Computed values

We ran DFT-r2SCAN on a C-for-Hf substitution in triclinic ordered Hf$_{0.5}$Zr$_{0.5}$O$_2$ (P$\bar{1}$) (atomically ordered alloy) and found that its Bader charge of the C atom in charge state 0 is 2.36 e, its Bader charge of the C atom in charge state -1 is 1.71 e and its Bader charge of the C atom in charge state -2 is 1.21 e.
We ran DFT-r2SCAN on a C-for-Al substitution in monoclinic ordered Ga$_{0.125}$Al$_{0.875}$N (Cm) (atomically ordered alloy, substitution at the 4b Wyckoff site, 4 neighbouring N atoms, average site–N distance 1.89 Å) and found that its Bader charge of the C atom in charge state +1 is 1.02 e, its Bader charge of the C atom in charge state 0 is 0.86 e and its Bader charge of the C atom in charge state -1 is 0.22 e.
We ran DFT-r2SCAN on a C-for-Si substitution in FeSi-type RuSi and found that its Bader charge of the C atom in charge state 0 is -0.66 e.
When C in an interstitial position in rutile MgF$_2$ is calculated with DFT-r2SCAN, the Bader charge of the C atom in charge state +4 is 2.63 e, the Bader charge of the C atom in charge state +2 is 1.23 e, the Bader charge of the C atom in charge state 0 is -0.16 e and the Bader charge of the C atom in charge state -1 is -0.90 e.
When C in an interstitial position in alpha-SnO is calculated with r2SCAN+rVV10 (remark: this charge state isn't settled), the Bader charge of the C atom in charge state +2 is 1.23 e.
When a C-for-Ti substitution in tetragonal BaTiO$_3$ (P4mm) is calculated with DFT-r2SCAN (remark: the perfect host is probably unstable at 0 K; this charge state isn't settled), the Bader charge of the C atom in charge state +3 is 2.27 e and the Bader charge of the C atom in charge state 0 is 2.29 e.
We ran DFT-r2SCAN on a C-for-N substitution in monoclinic YAl$_3$N$_4$ (Cm) (chemically ordered alloy, host site 2a with 2 Al/2 Y coordination, d$_{avg}$ = 1.99 Å) (remark: this charge state isn't settled; may be far off, from a poor partition) and found that its Bader charge of the C atom in charge state +4 is 0.60 e, its Bader charge of the C atom in charge state +3 is 0.44 e, its Bader charge of the C atom in charge state +2 is -1.18 e, its Bader charge of the C atom in charge state 0 is -2.06 e and its Bader charge of the C atom in charge state -1 is -2.52 e.
When a C-for-Al substitution in rhombohedral AlF$_3$ is calculated with DFT-r2SCAN, the Bader charge of the C atom in charge state +1 is 2.64 e, the Bader charge of the C atom in charge state 0 is 2.00 e, the Bader charge of the C atom in charge state -1 is 1.18 e, the Bader charge of the C atom in charge state -2 is 0.66 e and the Bader charge of the C atom in charge state -3 is -0.08 e.
We ran DFT-r2SCAN on a C-for-O substitution in alpha-BeO (remark: this charge state isn't settled) and found that its Bader charge of the C atom in charge state +6 is 2.05 e, its Bader charge of the C atom in charge state +4 is 1.00 e, its Bader charge of the C atom in charge state +3 is 0.41 e, its Bader charge of the C atom in charge state +1 is -1.03 e, its Bader charge of the C atom in charge state 0 is -1.74 e and its Bader charge of the C atom in charge state -1 is -2.48 e.
We ran DFT-r2SCAN on C in an interstitial position in orthorhombic ZrO$_2$ (Pca2$_1$) and found that its Bader charge of the C atom in charge state +4 is 2.30 e, its Bader charge of the C atom in charge state +2 is 1.14 e, its Bader charge of the C atom in charge state 0 is 0.08 e, its Bader charge of the C atom in charge state -1 is -0.38 e and its Bader charge of the C atom in charge state -2 is -0.84 e.
When a C-for-O substitution in yttrium aluminum garnet (Y$_3$Al$_5$O$_{12}$) is calculated with DFT-r2SCAN (remark: this charge state isn't settled), the Bader charge of the C atom in charge state +4 is 1.01 e, the Bader charge of the C atom in charge state +3 is 0.28 e, the Bader charge of the C atom in charge state +2 is -0.57 e, the Bader charge of the C atom in charge state +1 is -1.03 e, the Bader charge of the C atom in charge state -1 is -2.08 e and the Bader charge of the C atom in charge state -2 is -2.58 e.
When interstitial C in ScAl7N8 (Cm) (an ordered alloy) is calculated with DFT-r2SCAN, the Bader charge of the C atom in charge state +4 is 1.34 e, the Bader charge of the C atom in charge state +3 is 0.84 e, the Bader charge of the C atom in charge state +2 is 0.27 e, the Bader charge of the C atom in charge state +1 is -0.08 e, the Bader charge of the C atom in charge state 0 is -0.68 e and the Bader charge of the C atom in charge state -1 is -1.52 e.
When a C-for-Mg substitution in B1 MgO is calculated with DFT-r2SCAN, the Bader charge of the C atom in charge state +2 is 2.31 e, the Bader charge of the C atom in charge state +1 is 1.56 e, the Bader charge of the C atom in charge state 0 is 1.04 e and the Bader charge of the C atom in charge state -2 is -0.27 e.
We ran DFT-r2SCAN on a C-for-O substitution in ferroelectric LiTaO$_3$ and found that its Bader charge of the C atom in charge state +4 is 1.18 e and its Bader charge of the C atom in charge state -2 is -1.65 e.
When a C-for-Ga substitution in zinc-blende GaAs is calculated with DFT-r2SCAN, the Bader charge of the C atom in charge state +1 is -0.79 e, the Bader charge of the C atom in charge state 0 is -0.73 e and the Bader charge of the C atom in charge state -1 is -0.68 e.
We ran r2SCAN+rVV10 on a neutral C atom on As's site in adsorbate-free AlAs(110) (1.36 nm² slab cell) and found that its Bader charge of the C atom (in the top atomic layer) is -2.30 e, its Bader charge of the C atom (in the second atomic layer) is -2.94 e, its Bader charge of the C atom (in the third atomic layer) is -2.92 e, its Bader charge of the C atom (in the fourth atomic layer) is -2.92 e and its Bader charge of the C atom (in the sixth atomic layer) is -2.92 e.